First-principles data

PET-OMat-S (machine-learned potential) run on monoclinic VW2 [C2/m, #12] finished: lowest Γ-point phonon frequency excluding acoustic modes (imaginary reported as negative) = 145.6 1/cm
HSE06+D3(BJ) run on monoclinic AuNO2F6 [P2/m, #10] finished: lowest Γ-point phonon frequency excluding acoustic modes (imaginary reported as negative) = 29.60 1/cm
MACE-MPA-0 (machine-learned potential) run on Y3IrNi2 [P4/mmm] finished: lowest Γ-point phonon frequency excluding acoustic modes (imaginary reported as negative) = 51.45 1/cm
DFT-r2SCAN run on tetragonal MgSc2Zr [P4/mmm, #123] finished: lowest Γ-point phonon frequency excluding acoustic modes (imaginary reported as negative) = 142.2 1/cm
DFT-PBEsol run on hexagonal SiSe2 [P6322, #182] finished: lowest Γ-point phonon frequency excluding acoustic modes (imaginary reported as negative) = -136.0 1/cm
DFT-PBEsol run on La2O2Te [I4/mmm], +1.5% uniaxial strain along [110] finished: lowest Γ-point phonon frequency excluding acoustic modes (imaginary reported as negative) = 69.77 1/cm, mean phonon thermal conductivity κ_ph at a temperature of 300 K = 7.625 W/mK, lattice contribution to the thermal conductivity normal to the c axis at 300 K = 9.465 W/mK, lattice thermal conductivity in the c direction at 300 K = 3.946 W/mK, lattice thermal conductivity (κ_xx + κ_yy + κ_zz)/3 at 300 K with one isotope per element = 7.824 W/mK
r²SCAN+D3(BJ) run on trigonal Hf3S3Se2Te [P3m1, #156], biaxially strained by +0.75% in the (0001) plane finished: lowest Γ-point phonon frequency excluding acoustic modes (imaginary reported as negative) = 17.49 1/cm
DFT (LDA) run on IrPt2Cu [Pmmm] finished: lowest Γ-point phonon frequency excluding acoustic modes (imaginary reported as negative) = 98.16 1/cm